MACE-MPA-0 (machine-learned potential) predicts that rhombohedral CdZnSSe (R3m, rhombohedral) has an enthalpy of formation of -0.69 eV/atom.

DFT-r2SCAN predicts that tetragonal Ge₂STe (P4/mmm, tetragonal) has an enthalpy of formation of 0.03 eV/atom.

MACE-MPA-0 (machine-learned potential) gives Sn2MgO3 (P4/nmm) (remark: doubtful: it includes the strain energy of another functional's geometry) an enthalpy of formation of -1.76 eV/atom.

DFT-PBEsol predicts that trigonal Cd₆S₄SeTe (P3m1, trigonal) has an enthalpy of formation of -0.55 eV/atom.